First-principles data

Hg4S2SeTe (P3m1, no. 156) was studied in DFT-PBE, where its volume equals 30.4 Å³/atom.
cubic BaZrO3 (Pm-3m) (+0.75% shear strain between [001] and [110]) was studied in DFT-PBEsol, where its energy relative to the unstrained cell equals 0.218 meV/atom and its shear stress equals 0.648 GPa.
AlBN2 (R3m, no. 160) was studied in PBE0@PBE, where its theoretical smallest direct gap equals 6.021 eV.
BaPbTi2O6 (Amm2, no. 38) was studied in DFT-PBEsol, where its density equals 7.074 g/cm³, its mean distance to the nearest neighbour equals 2.031 Å, its lattice constant a equals 7.849 Å, its lattice constant b equals 5.635 Å, its lattice constant c equals 5.692 Å and its mean distance from the Pb site to its 12 nearest neighbours equals 2.816 Å.
Within DFT-PBE, ordered ZnSe0.25Te0.75 (P3m1, no. 156) is found to have a mean electron effective mass of 0.11 m_e.
Within PBE+D3(BJ), Ti3ReS8 (P-6m2, no. 187) is found to have a net magnetic moment of 0.01 μB/atom.
SnSi2CO8 (C2, no. 5) was studied in DFT-PBEsol, where its formation energy equals -1.94 eV/atom.
SnZn3Zr4O12 (Im-3) was studied in mBJ, where its mean electron effective mass equals 1.02 m_e.